| Formula | Case | Method | Remark | Result |
|---|---|---|---|---|
| amorphous Si3N4 with 4.3 NH2 and 4.3 NH per nm² | H2O adsorbed on a full inhibitor layer of methanesulfonic acid (bound by MeSO3H + NH2* → CH3SO3* + NH3; 3.4 per nm²), 1.16 nm² cell, gas at 10 Pa | transition-state theory on optB88-vdW//r2SCAN+rVV10 | r2SCAN+rVV10 missed its lab check on layers' densities and losses; one patch of a glass that a learned potential made; the slab has a lower form | common logarithm of the fraction of sites occupied by the intact molecule at equilibrium at 250 °C, disregarding reactions -6.0 |
| Ru (0001), bare | bis(acetylacetonato)dicarbonylruthenium adsorbed on a full inhibitor layer of (dimethylamino)trimethylsilane (bound by SiMe3(NMe2) → SiC5H14N* + ½ H2; 1.9 per nm²), cell footprint 1.57 nm², gas pressure set to 10 Pa | transition-state theory on r2SCAN+rVV10 | not checked against measurements; the inhibitors move aside, over an unknown barrier; with estimated vibrations | common logarithm of the fraction of sites occupied by the intact molecule at equilibrium at 250 °C, disregarding reactions -0.8 |
| W (110), bare | MoCl5 adsorbed on a full inhibitor layer of hexanethiol (bound by HexSH → C6H13S* + ½ H2; 6.1 per nm²), cell footprint 1.48 nm², gas pressure set to 10 Pa | transition-state theory on rev-vdW-DF2//r2SCAN+rVV10 | not checked against measurements; each molecule is taken to wait as the bound ion; the adsorbed precursor is ionized, so this holds only at about one per cell; with estimated vibrations | common logarithm of the fraction of sites occupied by the intact molecule at equilibrium at 400 °C, disregarding reactions -5.6 |
| methylated amorphous SiO2 (a model of SiOCH), with 2.8 Si-CH3 and 1.4 OH per nm² | hexafluoroacetylacetone (enol) adsorbed, 1.45 nm² cell, gas at 10 Pa | transition-state theory on ωB97M-V//r2SCAN+rVV10 | not checked against measurements; one patch of a glass that a learned potential made; the slab may have a lower form | common logarithm of the fraction of sites occupied by the intact molecule at equilibrium at 250 °C, disregarding reactions -6.6 |
| bare TiN(100) | bis(ethylcyclopentadienyl)ruthenium adsorbed on a full inhibitor layer of ethanol (bound by EtOH → C2H5O* + ½ H2; 6.7 per nm²), less one molecule per cell,, 1.78 nm² cell, gas at 10 Pa | transition-state theory on rev-vdW-DF2//r2SCAN+rVV10 | not checked against measurements; its electronic state is in doubt; with estimated vibrations | common logarithm of the fraction of sites occupied by the intact molecule at equilibrium at 250 °C, disregarding reactions -9.2 |
| bare Cu(111) | HfCl4 adsorbed on a full inhibitor layer of iodoethane (bound by EtI → C2H5* + I*; 2.7 per nm²), 1.48 nm² cell, gas at 10 Pa | transition-state theory on r2SCAN+rVV10 | not checked against measurements; the inhibitors move aside, over an unknown barrier; with estimated vibrations | common logarithm of the fraction of sites occupied by the intact molecule at equilibrium at 250 °C, disregarding reactions -8.3 |
| OH-terminated amorphous Al₂O₃ (7.2 OH nm⁻²) | tricarbonyl(cycloheptatriene)molybdenum adsorbed on a full inhibitor layer of butylphosphonic acid (bound by BuPO3H2 + OH* → PC4H10O3* + H2O; 5.4 per nm²), cell footprint 1.11 nm², gas pressure set to 10 Pa | transition-state theory on rev-vdW-DF2//r2SCAN+rVV10 | not checked against measurements; one patch of a glass that a learned potential made; the reference layer relaxed to a lower form; the slab has a lower form; with estimated vibrations | common logarithm of the fraction of sites occupied by the intact molecule at equilibrium at 250 °C, disregarding reactions -8.6 |
| bare Pt(111) | tetrakis(dimethylamido)hafnium adsorbed on a full inhibitor layer of aniline (bound by aniline → aniline*; 1.8 per nm²), less one molecule per cell,, 1.67 nm² cell, gas at 10 Pa | transition-state theory on r2SCAN+rVV10 | not checked against measurements; with estimated vibrations | common logarithm of the fraction of sites occupied by the intact molecule at equilibrium at 250 °C, disregarding reactions 0.0 |
| unpassivated a-HfO₂ slab without adsorbates | MoO2Cl2 adsorbed on a full inhibitor layer of butanethiol (bound by BuSH → C4H9S* + H*; 0.8 per nm²), cell footprint 1.19 nm², gas pressure set to 10 Pa | transition-state theory on rev-vdW-DF2//r2SCAN+rVV10 | not checked against measurements; one patch of a glass that a learned potential made; with estimated vibrations | common logarithm of the fraction of sites occupied by the intact molecule at equilibrium at 400 °C, disregarding reactions -0.1 |
| Cu2O(100) with 5.6 bridging OH per nm² (a model of copper's native oxide) | bis(ethylcyclopentadienyl)ruthenium adsorbed on a full inhibitor layer of aniline (bound by aniline + OH* → C6H6N* + H2O; 4.2 per nm²), less one molecule per cell,, 1.43 nm² cell, gas at 10 Pa | transition-state theory on optB88-vdW//r2SCAN+rVV10 | not checked against measurements; with estimated vibrations | common logarithm of the fraction of sites occupied by the intact molecule at equilibrium at 250 °C, disregarding reactions -5.6 |
| Si(100)-(2×1):Cl with one Cl per dimer atom | SiCl4 adsorbed, cell footprint 1.18 nm², gas pressure set to 10 Pa | transition-state theory on r2SCAN+rVV10 | not checked against measurements | common logarithm of the fraction of sites occupied by the intact molecule at equilibrium at 250 °C, disregarding reactions -9.8 |
| hydroxylated monoclinic ZrO₂(1̄11) facet bearing 4.5 bridging OH groups per square nanometer | MoO2Cl2 adsorbed on a full inhibitor layer of butylphosphonic acid (bound by BuPO3H2 + OH* → PC4H10O3* + H2O; 4.5 per nm²), cell footprint 1.33 nm², gas pressure set to 10 Pa | transition-state theory on rev-vdW-DF2//r2SCAN+rVV10 | not checked against measurements; the reference layer relaxed to a lower form; with estimated vibrations | common logarithm of the fraction of sites occupied by the intact molecule at equilibrium at 400 °C, disregarding reactions -10.1 |
| OH-terminated amorphous TiO₂ (4.1 OH nm⁻²) | tetrakis(dimethylamido)hafnium adsorbed on a full inhibitor layer of 3-hexyne (bound by hexyne + H* → C6H11*; 2.7 per nm²), less one molecule per cell,, cell footprint 1.46 nm², gas pressure set to 10 Pa | transition-state theory on HSE06-D3(BJ)//r2SCAN+rVV10 | not checked against measurements; it binds more strongly between the inhibitors; one patch of a glass that a learned potential made; rates may be too high at low temperature; with estimated vibrations | common logarithm of the fraction of sites occupied by the intact molecule at equilibrium at 250 °C, disregarding reactions -7.1 |
| Mo(110) + (2×1)-O(3-fold hollow) at θ = 1/2 | (dimethylamino)trimethylsilane adsorbed, cell footprint 1.12 nm², gas pressure set to 10 Pa | transition-state theory on rev-vdW-DF2//r2SCAN+rVV10 | not checked against measurements | common logarithm of the fraction of sites occupied by the intact molecule at equilibrium at 250 °C, disregarding reactions -8.9 |
| amorphous Si₂N₂O slab bearing NH₂ (1.7 nm⁻²), OH (3.4 nm⁻²) and NH (3.4 nm⁻²) | tricarbonyl(trimethylenemethane)ruthenium adsorbed, cell footprint 1.18 nm², gas pressure set to 10 Pa | transition-state theory on r2SCAN+rVV10 | not checked against measurements; one patch of a glass that a learned potential made; the slab has a lower form | common logarithm of the fraction of sites occupied by the intact molecule at equilibrium at 250 °C, disregarding reactions -7.1 |
| bare Si0.5Ge0.5(100), with buckled dimers (p(2×2)) | BCl3 adsorbed, 1.22 nm² cell, gas at 10 Pa | transition-state theory on optB88-vdW//r2SCAN+rVV10 | not checked against measurements; one random arrangement of the alloy | common logarithm of the fraction of sites occupied by the intact molecule at equilibrium at 250 °C, disregarding reactions -7.3 |